| Formula | Case | Method | Remark | Result |
|---|---|---|---|---|
| low-density amorphous SiO2 | one Xe atom, saddle point at a single cell's diffusion bottleneck, in an Si9O9 ring, centered 2.56 Å from the closest atom of the guest-free glass, closest contact d(Xe–O) = 2.98 Å | r2SCAN+rVV10 | the glass is a bond-switching model | maximum guest harmonic frequency in the frozen-host approximation 120 1/cm; 2nd highest guest harmonic frequency in the frozen-host approximation 40 1/cm |
| Si | gold–nitrogen defect pair (Au_Si–N_Si), charge +1, Cs symmetry, local vibrational mode: the 2nd highest of 2 | r²SCAN | - | fractional contribution of the defect's nitrogen atom to the kinetic energy of the mode 0.78; mode KE fraction on one Si at 1.86 Å from defect N (max. of 3 values) 0.11; fraction of the mode's kinetic energy on a Si atom 1.86 Å from the defect's N atom (2nd largest fraction among 3 such atoms) 0.04; mode KE fraction on one Si at 1.86 Å from defect N (3rd highest of 3 values) 0.04; angular deviation from ⟨111⟩ of the motion of the nitrogen atom in the defect 20 deg |
| gas-phase dissociative ionization e⁻ + SnMe(NMe2)3 → Sn(NMe2)3 + CH3⁺ + 2 e⁻ | - | r2SCAN-D4//ωB97X-D3(BJ) | not checked against measurements | thermochemical onset at 0 K 12.33 eV |
| AlH2(Me-amd) adsorbed on Al/Ir-terminated IrAl(110) | Me-amd: N,N'-dimethylacetamidinate | detailed balance with unit sticking on r2SCAN+rVV10//rev-vdW-DF2 | the same calculation in rev-vdW-DF2 missed its lab check on binding energies; a bond is so stretched that an adsorbate may be little more than its pieces | log10 of the thermal desorption rate constant k_des in s⁻¹ at 200 °C -29.8; log10 of the thermal desorption rate constant k_des in s⁻¹ at 300 °C -21.6; log10 of the thermal desorption rate constant k_des in s⁻¹ at 400 °C -15.8 |
| beta-Ga2O3 | interstitial carbon (C_i), charge +3, spin 1/2, about Cs symmetry, nucleus: O with 1 C at 1.37 Å and 2 Ga at 1.97 to 2.15 Å, 1.37 Å from the atom with the most spin, mean of 2 alike | PBEsol on HSE06 geometries | this charge is never the stable one; the sign means little, as η is near 1 | electric quadrupole interaction constant eQV_zz/h of O-17 7.77 MHz |
| amorphous Ga-Zn oxide (Ga:Zn = 1:2) | Zn atom (bonded to 4 O; 2.94 Å from the defect) at an O vacancy holding two H (charge +2; as one H on metal and a hydroxyl; the missing O was bonded to 1 Ga and 3 Zn; nearest metals Ga at 1.9 Å, Zn at 1.9 Å, Zn at 2.1 Å, Zn at 2.8 Å and Zn at 3.3 Å) | r²SCAN | such values missed their lab check; a learned potential made the glass | zinc-67 quadrupolar coupling C_Q -32.4 MHz; electric-field-gradient (EFG) asymmetry η 0.56 |
| the gas-phase abstraction WO2Cl2 + CH3 → WO2Cl + CH3Cl | - | transition-state theory with Eckart tunneling on ωB97M-V//ωB97X-D3(BJ) | not checked against measurements; strong spin-orbit coupling is left out | log10 k_HPL at 100 °C (k in cm³/molecule/s) -22.2; log10 k_HPL at 200 °C (k in cm³/molecule/s) -20.2; log10 k_HPL at 300 °C (k in cm³/molecule/s) -18.8; log10 k_HPL at 400 °C (k in cm³/molecule/s) -17.9 |
| saddle point for the gas-phase WF6 + HCOOH → W(HCOO)F5 + HF protonolysis reaction | singlet-state reaction | ωB97X-V | - | breaking tungsten–fluorine bond distance 2.71 Å; Mayer bond order of the scissile tungsten–fluorine bond 0.17; breaking hydrogen–oxygen bond distance 1.61 Å; Mayer bond order of the scissile hydrogen–oxygen bond 0.13; r(W–O) for the bond being formed 1.93 Å; Mayer bond order of the incipient W···O bond 0.96 |
| unsupported 8-cation-layer ZrO2 (101) slab cleaved from the centrosymmetric orthorhombic Pbcn phase | indexing cell 5.0 Å × 5.6 Å × 5.2 Å, H2O uptake of 2 per 41 Å² per side | LDA on r2SCAN+rVV10 geometries | not checked against measurements | relative energy of the parent bulk polymorph, referenced to bulk monoclinic P21/c 198.1 meV per cation |
| phosphorus- and nitrogen-doped TiO2 anatase (1 P in place of titanium and 1 N in place of oxygen in 8 formula units) | most favorable arrangement found, P1 symmetry, no external stress, a ≤ b in the ideal anatase frame | PBEsol on r2SCAN+rVV10 geometries | this method missed its lab check | electronic dielectric constant along a 6.60; high-frequency dielectric constant along b 5.86; clamped-ion dielectric constant in the c direction 5.83 |
| Si2N2O on (001) silicon | Si dangling bond (backed by three Si, a centre of the Pb family) near the interface, 0.8 Å into the Si from interface 1, total charge 0, reaction: Si-H + H′2 → Si-H′ + HH′ | RPBE | one path at one site in one model; the same calculation in HSE06 missed its lab check | reactant-state energy measured from the neutral passivated site and a gas-phase H2 molecule at infinite separation 0.91 eV; ΔETS relative to a lone neutral passivated DB and H2 gas 3.19 eV; final-state energy relative to the isolated neutral passivated site and gas-phase H2 0.87 eV |
| trivalent silicon defect (neighbors: 2 Ge + 1 O) near the interface of Si-lattice-matched strained Si0.75Ge0.25(001) with a HfO2-on-SiO2 dielectric | 0.4 Å into the Si0.75Ge0.25 from interface 4, the lower (001) face of Si0.75Ge0.25 against SiO2, total charge 0, reaction: among the atoms of Si-Cl + H2O, a step that breaks Si-Cl and forms Si-O, Hf-Cl and Cl-H | HISS + transition-state theory with a kT/h prefactor | one path at one site in one model; a more direct path may be much lower; the reactants have a lower arrangement; not checked against measurements | log10 of the zero-point-energy-corrected forward reaction frequency in Hz (s⁻¹) at 125 °C 7.2; log10 of the zero-point-energy-corrected forward reaction frequency in Hz (s⁻¹) at 400 °C 9.7 |
| reaction RuO(EtCp)* → RuO* + (EtCp)* on Ru(10-15) | - | RPBE//rev-vdW-DF2 | the barrier may be too low, as DFT didn't follow the whole path | activation energy from the adsorbed reactant 0.18 eV |
| (Gd, Ta)-codoped t-Hf0.5Zr0.5O2 (P42/nmc) with dopants on 3.12% and 3.12% of cation sites, respectively | no applied stress, one SQS realization with cell contents Hf15Zr15GdTaO64 | r2SCAN+rVV10 | not checked against measurements | shortest cell edge in the pseudocubic setting 5.071 Å; intermediate axis length of the pseudocubic unit cell 5.074 Å; longest pseudocubic axis 5.202 Å |
| rutile SnO2 | interstitial hydrogen (H_i), using elemental reference phases for the atomic chemical potentials | HSE | not checked against measurements | formation energy with the Fermi level at midgap -1.26 eV; lowest-formation-energy charge state at midgap 1 e; defect formation energy ΔHD,q (q = +1, EF = EV) -2.69 eV |
| Cl substituting for Al at the Σ3 (112)[1-10] symmetric tilt grain boundary in CsCl-type RuAl | one solute atom per 0.87 nm² | r²SCAN | not checked against measurements; the host has moments that may be an artifact | Rice-Wang change in work of separation per solute atom, solute at its most stable site on either fracture surface (negative if embrittling) -3.71 eV; ΔW_sep (solute at its lowest-energy fracture-surface site) -0.68 J m-2; fracture-surface segregation energy, lowest over the sites of both surfaces, relative to substitutional solute in bulk RuAl (negative = attractive) -4.57 eV |
| bismuth-doped 4H-SiC (P6_3mc) with [Bi_Si] = 7.6×10²⁰ cm⁻³ (1.56% of that sublattice) | periodically repeated neutral dopants, k site coordinated by 4 C, r2SCAN lattice constants of the pristine host, site symmetry 3m, no SOC | r²SCAN | not checked against measurements; another form is close in energy, and other methods may prefer it; its carriers are neither clearly free nor bound | host-core-aligned shift of the valence band maximum (VBM) with doping -0.016 eV; fraction of spectral weight preserved at the valence band edge 97 %; Bi contribution to the valence band maximum 0.8 % |
| CH3CHCHC* -> CH2CHCHC* + H* on γ-TiAl(110) with Al termination | - | harmonic transition-state theory on rev-vdW-DF2 | this method missed its lab check on barriers | log10 of the forward rate coefficient in s⁻¹ at 200 °C 1.4; log10 of the forward rate coefficient in s⁻¹ at 300 °C 3.3; log10 of the forward rate coefficient in s⁻¹ at 400 °C 4.7; log10 of the backward rate constant in site⁻¹ s⁻¹ at 300 °C and unit coverages 1.9 |
| amorphous Ta2O5 with 4.7 OH/nm² | reaction O-H* + MoCl5 → O-MoCl4* + HCl at a full inhibitor layer of acetylacetone (enol) (bound by Hacac + OH* → C5H7O2* + H2O; 3.1 per nm²), less one molecule per cell,, slab cell with a surface area of 1.27 nm² | optB88-vdW//r2SCAN+rVV10 | not checked against measurements; one patch of a glass that a learned potential made; the slab has a lower form | transition-state energy relative to the separated reactants -0.89 eV; Ea from the adsorbed state 0.65 eV; shift of the transition-state energy by the inhibitor, inhibited less uninhibited surface, each at its best site 1.21 eV; reaction energy with the products still adsorbed, referenced to the separated reactants -1.83 eV; net reaction energy with reactants and products at infinite separation -1.42 eV |
| (001)-oriented polar orthorhombic Hf0.5Zr0.5O2 (space group Pca2_1) between short-circuited (110)-oriented tungsten electrodes | 8 cation planes thick, ordered alloy, bcc W strained to fit the film, abrupt single-domain model, polarization counted from cubic fluorite, with 1/2 F added for each outermost cation at its top interface, polarized away from the top interface, planes counted from the interface that the polarization points away from | r2SCAN+rVV10 | not checked against measurements | out-of-plane polar displacement of cations relative to anions in cation layer 2 0.30 Å; out-of-plane polar displacement of cations relative to anions in cation layer 3 0.31 Å; out-of-plane polar displacement of cations relative to anions in cation layer 4 0.32 Å; out-of-plane polar displacement of cations relative to anions in cation layer 5 0.32 Å; out-of-plane polar displacement of cations relative to anions in cation layer 6 0.32 Å; out-of-plane polar displacement of cations relative to anions in cation layer 7 0.32 Å |
| Ne + S system (two neutral atoms in free space) | lowest-lying state found, classical elastic scattering, repulsive part of the interaction, S initially at rest, vs. Ne lab kinetic energy | scalar-relativistic r2SCAN | not checked against measurements | Sn(E = 163 eV) 171 eV Å²; Sn(E = 489 eV) 300 eV Å²; Sn(E = 1629 eV) 444 eV Å²; Sn(E = 4888 eV) 528 eV Å² |
| aqueous hydrolysis of Si(OH)F2-OH at the Si–O linkage | pure water, 3 explicit water molecules added, via the associative pathway | PBE0-D3(BJ)/SMD//B3LYP-D4 | this method missed its lab check | Gibbs energy change ΔG for forming the prereaction complex from the separated reactants at 25 °C -0.2 kJ mol⁻¹; ΔG_TS1 relative to the sum of the isolated reactants (Si–O bond making, T = 25 °C) 29.6 kJ mol⁻¹; G_rel of the intermediate (adduct, 25 °C, separated reactants as reference) 17.4 kJ mol⁻¹; ΔG(TS2, Si–O cleavage + 2 H transfers) vs. separated reactants at 25 °C 66.4 kJ mol⁻¹; ΔG(separated reactants → product complex) at 25 °C 0.2 kJ mol⁻¹ |
| gas-phase dissociation MoCpH(CO)3 → MoCp(CO)3 + H | - | ωB97M-V//ωB97X-D3(BJ) | not checked against measurements | bond dissociation energy (BDE) at 0 K 2.84 eV |
| single Cl-for-Mo substitution 5.0 Å under the terminating Si plane of tetragonal MoSi2(112) | Cl displaced from the lattice site after relaxation | RPBE on rescaled rev-vdW-DF2 geometries | the same calculation in rev-vdW-DF2 missed its lab check on pure metals | E_sub (Cl from HCl(g) − ½H2(g), Mo to Mo(s)) 7.05 eV |